Simulation summary

Calculations on rhombohedral La8P3SbTe4 (space group No. 166) with r2SCAN+rVV10 yield a hyperbolic bandwidth of 0.00 eV and an average interband contribution to Im(ε) in the 800–2500 nm range of 5.8.
With r2SCAN, we obtain for cubic HfMo4Zr (space group No. 216) a theoretical energy gap including spin-orbit interaction of 0.00 eV.
With r2SCAN, we obtain for hexagonal AgBiO2 (space group No. 194) a ∂E_g/∂p of -8.5 meV/GPa, a theoretical derivative of the band gap with respect to ln V of 0.81 eV, a theoretical dE_g^dir/d ln V of 0.24 eV and a bulk modulus (K) of 94.3 GPa.
With r2SCAN+rVV10, we obtain for RhPtSb6 (space group C2/m) a mean Bader atomic volume of rhodium of 19.8 Å^3, a mean Bader atomic volume of platinum of 23.5 Å^3 and a mean Bader atomic volume of antimony of 26.8 Å^3.
With r2SCAN+U+rVV10, we obtain for ScCrCl6 (space group C2) an in-plane conduction-band effective mass of 9.5 mₑ, a conduction-band density-of-states effective mass of 7.4 mₑ, a conduction band effective density of states N_c at room temperature of 5.1e+20 per cm³, a gap to the next-higher conduction band in the same spin channel of 0.04 eV, a spin splitting between the conduction band edges of 0.82 eV and an effective mass (holes) of 4.2 mₑ.
With r2SCAN, we obtain for NiPdRhS4 (space group Imma) a mean Bader atomic volume of nickel of 9.5 Å^3, a mean Bader atomic volume of palladium of 19.5 Å^3, a mean Bader atomic volume of rhodium of 13.7 Å^3 and a mean Bader atomic volume of sulfur of 18.5 Å^3.
Calculations on cubic Ru7Si6Zr4 (space group No. 229) with r2SCAN yield a real part of the dielectric function at 633 nm of 27 and a dielectric loss factor ε″ at 633 nm wavelength of 30.
Calculations on hexagonal Bi3CuTi5 (space group No. 193) with r2SCAN yield a mean Bader atomic volume of titanium of 12.5 Å^3, a mean Bader atomic volume of copper of 17.8 Å^3 and a mean Bader atomic volume of bismuth of 29.3 Å^3.
With r2SCAN+rVV10, we obtain for tetragonal lead diselenide (PbSe2) (space group No. 140) a B_0 of 54 GPa.
With r2SCAN+rVV10, we obtain for triclinic C24H24I2S2Si2 (space group No. 2) a 3p-projected electron count per Si site in the occupied bands of 1.9, a 2p-projected electron count per C site in the occupied bands of 3.2, a 1s-projected electron count per H site in the occupied bands of 0.6, a DOS-weighted average of E − E_VBM over occupied H 1s states of -5.85 eV, a 3p-projected electron count per S site in the occupied bands of 3.9 and a 5p-projected electron count per I site in the occupied bands of 5.0.
Calculations on orthorhombic Ba5N6Si2 (space group No. 19) with r2SCAN yield a conduction-band density-of-states effective mass of 0.85 mₑ, a conduction band effective density of states N_c at room temperature of 2e+19 per cm³, an energy separation to the next conduction band of 0.08 eV, an effective mass (holes) of 5.5 mₑ, a m_h* (DOS) of 8.8 mₑ and a VB effective density of states at room temperature of 6.5e+20 per cm³.
With r2SCAN, we obtain for trigonal F6PdRhTl (space group No. 149) an E_above_hull of 26 meV atom⁻¹, a cohesive energy of 3.59 eV atom⁻¹, a crystal density of 5.52 g/cm³ and an E_form (SOC) of -1.690 eV atom⁻¹.